HSE06 hybrid DFT predicts that Hf₃NiN in Cmcm, No. 63 has a lowest optical phonon at the zone centre (negative if imaginary) of 82.07 cm⁻¹.